Simulation summary

r2SCAN predicts that orthorhombic AlCo$_{2}$Nd [Pmma, orthorhombic] has a cell volume per atom of 18.0 Å³/atom.
r2SCAN gives monoclinic Al$_{3}$Ga$_{5}$SiO$_{14}$ [Cm, monoclinic] a cell volume per atom of 10.0 Å³/atom.
r2SCAN predicts that monoclinic AlIr$_{2}$La$_{2}$ [C2/c, monoclinic] has a cell volume per atom of 22.4 Å³/atom.
HSE06 predicts that monoclinic Cu$_{3}$BiPbO$_{4}$ [P2/c, monoclinic] has a cell volume per atom of 16.8 Å³/atom.
r2SCAN predicts that TaNiPt2 [I4/mmm] has a cell volume per atom of 14.5 Å³/atom.
r2SCAN predicts that Pd5Zn [Cmcm] has a cell volume per atom of 14.8 Å³/atom.
r2SCAN gives hexagonal ErCsO$_{2}$ [P6$_{3}$/mmc, hexagonal] a cell volume per atom of 18.0 Å³/atom.
r2SCAN+U gives K2Ba2Ni3TeO12 [P-3m1] a cell volume per atom of 13.9 Å³/atom.